Calculated properties

When an isolated pair of neutral S and Kr atoms (lowest electronic state found, relative to the separate atoms) is calculated with scalar-relativistic LDA (remark: not checked against measurements), the two-body interaction energy at 1.8 Å separation is 2.589 eV, the two-body interaction energy at 2 Å separation is 0.763 eV, the two-body interaction energy at 2.2 Å separation is 0.252 eV, the two-body interaction energy at 2.4 Å separation is 0.279 eV, the two-body interaction energy at 2.6 Å separation is 0.071 eV and the two-body interaction energy at 2.8 Å separation is -0.081 eV.